copper [Fm-3m], substitutional Ru-P pair (both on Cu sites), 108-site supercell, 2.33 Å apart, on lattice sites 2.53 Å apart, sharing 4 host neighbours; PBEsol on rescaled r2SCAN geometries (remark: the same calculation in r2SCAN missed its lab check on indium's pairs in Cu and Ag); pair binding energy (positive when binding is favorable): 0.374 eV